Simulation summary

With PBEsol on r2SCAN geometries, we obtain for Nb on Al's site (2.1 Å into the amorphous Al2O3 from the electrode's outer plane; nearest its centre are Nb at 0.0 Å, O at 2.0 Å and O at 2.0 Å) in a stack of amorphous Al2O3 capacitor with Mo(110) electrodes and 6.2 excess O atoms per nm² (remark: atoms' shifts narrowly missed their lab check; one small model of the interface; the stack has a lower, rebuilt form) an initial-state contribution to the defect-induced Mo 3d binding-energy shift of an atom 2.9 Å from the defect's center of -0.25 eV, an initial-state contribution to the defect-induced Mo 3d binding-energy shift of an atom 3.0 Å from the defect's center of 0.03 eV, an initial-state contribution to the defect-induced Al 2p binding-energy shift ΔEB, averaged over 2 atoms at a distance of 3.1 Å from the defect center of -0.11 eV, an initial-state contribution to the defect-induced Mo 3d binding-energy shift of an atom 3.1 Å from the defect's center of -0.11 eV, an initial-state contribution to the defect-induced Al 2p binding-energy shift of an atom 3.4 Å from the defect's center of -0.09 eV and an initial-state contribution to the defect-induced O 1s binding-energy shift of an atom 3.4 Å from the defect's center of -0.05 eV.